DFT results

compound; symmetry; case; method; remark; result
CuGePS; R3m; Ge on the Cu site (Ge_Cu), optimal growth conditions for forming the defect; r²SCAN with HSE06 band edges; further charges may be stable; "defect formation energy at the valence band maximum (q = +3) 1.55 eV; defect formation energy at the valence band maximum (q = +2) 1.57 eV; defect formation energy at the valence band maximum (q = +1) 1.62 eV; defect formation energy at the valence band maximum (q = 0) 2.24 eV"
BABF; P-62c; Al vacancy (V_Al), optimal growth conditions for forming the defect; r²SCAN with HSE06 band edges; -; defect formation energy at the valence band maximum (q = -3) 14.31 eV
SnGeO4; Cmmm; Sn on the Ge site (Sn_Ge), optimal growth conditions for forming the defect; r²SCAN with HSE06 band edges; -; defect formation energy at the valence band maximum (q = 0) 0.04 eV
C15H15NSe2; P-1; H vacancy (V_H), 2i site, fractional coordinates 0.05, 0.47, 0.38, in equilibrium with the competing phases the host would decompose into; r²SCAN+rVV10 with HSE06 band edges; -; "defect formation energy at the valence band maximum (q = +1) 1.02 eV; defect formation energy at the valence band maximum (q = 0) 1.47 eV; defect formation energy at the valence band maximum (q = -1) 4.39 eV"
ruthenium germanide (Ru2Ge3); Pbcn; Sb on the Ge site (Sb_Ge), Wyckoff position 8d at (0.07, 0.22, 0.96), chemical potential limit that minimizes the defect formation energy; r²SCAN with HSE06 band edges; -; "defect formation energy at the valence band maximum (q = +1) 0.29 eV; defect formation energy at the valence band maximum (q = 0) 1.16 eV"
Ba2Sc2(B2O5)(BO3)2; C2/c; Zr on the Sc site (Zr_Sc), Wyckoff 4c, x = 0.25, y = 0.25, z = 0, in the chemical potential limit that most favors the defect; r²SCAN with HSE06 band edges; further charges may be stable; "defect formation energy at the valence band maximum (q = +1) -3.14 eV; defect formation energy at the valence band maximum (q = 0) 1.25 eV; defect formation energy at the valence band maximum (q = -1) 6.58 eV"
silver magnesium gallium sulfide (AgMg2GaS4); I-42m; S vacancy (V_S), optimal growth conditions for forming the defect; r²SCAN with HSE06 band edges; -; "defect formation energy at the valence band maximum (q = +2) 0.04 eV; defect formation energy at the valence band maximum (q = +1) 1.79 eV; defect formation energy at the valence band maximum (q = 0) 2.49 eV; defect formation energy at the valence band maximum (q = -1) 5.54 eV; defect formation energy at the valence band maximum (q = -2) 9.17 eV"
BaMo4O8(PO4)2; I-42m; N on the O site (N_O), Wyckoff 8i, x = 0.13, y = 0.13, z = 0.59, growth conditions giving the defect its lowest formation energy; r²SCAN with HSE06 band edges; -; "defect formation energy at the valence band maximum (q = +1) 1.28 eV; defect formation energy at the valence band maximum (q = 0) 1.95 eV; defect formation energy at the valence band maximum (q = -1) 3.93 eV"